GGA-PBEsol predicts that Ca2Cu2Zn (space group No. 71) has a density of 4.51 g/cm³ and a states at Fermi level of 0.67 per eV per atom.

r²SCAN predicts that Cu3Ir4O12 (space group No. 204) has a density of 9.55 g/cm³, an energy above competing phases of 72 meV/atom, a cohesive energy of 4.70 eV/atom and a states at Fermi level of 0.69 per eV per atom.

rev-vdW-DF2 predicts that F2I2PdPt2RhSe4 (space group No. 6) has a density of 7.42 g/cm³, an energy above competing phases of 54 meV/atom and a states at Fermi level of 0.25 per eV per atom.

r²SCAN predicts that BiN12Ni11Zr36 (space group No. 25) has a density of 7.25 g/cm³, an energy above competing phases of 90 meV/atom, a cohesive energy of 6.22 eV/atom and a states at Fermi level of 0.56 per eV per atom.

r²SCAN predicts that AlGe2LiP4 (space group No. 82) has a density of 3.12 g/cm³ and a cohesive energy of 3.67 eV/atom.

r²SCAN gives C6NaSiSrZn (space group No. 160) a density of 3.18 g/cm³, an energy above competing phases of 9 meV/atom, a cohesive energy of 5.63 eV/atom and a states at Fermi level of 0.19 per eV per atom.

r²SCAN+rVV10 gives LaSiTe3 (space group No. 148) a density of 5.08 g/cm³, an energy above competing phases of 100 meV/atom and a cohesive energy of 4.23 eV/atom.

r²SCAN+rVV10 predicts that AuGe8Sc15Se32 (space group No. 12) has a density of 4.65 g/cm³, an energy above competing phases of 106 meV/atom and a cohesive energy of 4.61 eV/atom.

r²SCAN predicts that BiCsO5S (space group No. 2) has a density of 5.22 g/cm³, an energy above competing phases of 63 meV/atom and a cohesive energy of 4.15 eV/atom.

r²SCAN gives AgB12BiHf7 (space group No. 156) a density of 11.41 g/cm³, an energy above competing phases of 40 meV/atom, a cohesive energy of 6.80 eV/atom and a states at Fermi level of 0.13 per eV per atom.

r²SCAN predicts that AlCo3Fe2 (space group No. 164) has a density of 7.67 g/cm³, an energy above competing phases of -5 meV/atom, a cohesive energy of 4.86 eV/atom and a states at Fermi level of 0.16 per eV per atom.

r²SCAN gives Hf2N4YZr (space group No. 11) a density of 9.96 g/cm³, an energy above competing phases of 37 meV/atom, a cohesive energy of 7.15 eV/atom and a states at Fermi level of 0.27 per eV per atom.

r²SCAN predicts that Al2HfOs2 (space group No. 139) has a density of 13.44 g/cm³, an energy above competing phases of -46 meV/atom and a cohesive energy of 6.69 eV/atom.

r²SCAN gives NaO4Rh2 (space group No. 59) a density of 5.47 g/cm³, an energy above competing phases of 55 meV/atom, a cohesive energy of 4.48 eV/atom and a states at Fermi level of 0.33 per eV per atom.

r²SCAN+rVV10 gives GeRhRuTe3 (space group No. 4) a density of 8.67 g/cm³, an energy above competing phases of 173 meV/atom, a cohesive energy of 4.32 eV/atom and a states at Fermi level of 0.48 per eV per atom.

r²SCAN+rVV10 gives Nb4Pb2C3 (space group P-3m1) a density of 9.40 g/cm³, an energy above competing phases of 73 meV/atom, a cohesive energy of 6.74 eV/atom and a states at Fermi level of 0.33 per eV per atom.

As measured, Sb2Te3 (rhombohedral, R-3m) has a density of 6.5 g/cm³. r²SCAN+D4 gives Sb2Te3 (space group No. 12) a density of 6.19 g/cm³ and an energy above competing phases of -32 meV/atom.

r²SCAN+rVV10 predicts that BeSc2Te4 (space group Pnma) has a density of 5.13 g/cm³, an energy above competing phases of 38 meV/atom and a cohesive energy of 4.31 eV/atom.

r²SCAN gives Cd2MgO4Zn (space group No. 74) a density of 6.98 g/cm³, an energy above competing phases of 77 meV/atom and a cohesive energy of 3.79 eV/atom.

r²SCAN gives ordered CuSe0.5S0.5 (space group No. 122) a density of 5.32 g/cm³, an energy above competing phases of 18 meV/atom, a cohesive energy of 3.55 eV/atom and a states at Fermi level of 0.82 per eV per atom.

rev-vdW-DF2 gives HfSe3 (space group No. 60) a density of 7.13 g/cm³ and an energy above competing phases of 12 meV/atom.

r²SCAN+rVV10 predicts that NaSnN (space group P63mc) has a density of 4.96 g/cm³ and an energy above competing phases of 18 meV/atom.

r²SCAN gives Ca2Cu4LaO8 (space group No. 13) a density of 5.24 g/cm³, an energy above competing phases of 31 meV/atom, a cohesive energy of 5.00 eV/atom and a states at Fermi level of 0.14 per eV per atom.

r²SCAN+D4 predicts that Bi6MoO9Cl6 (space group C2/m) has a density of 7.21 g/cm³ and an energy above competing phases of 26 meV/atom.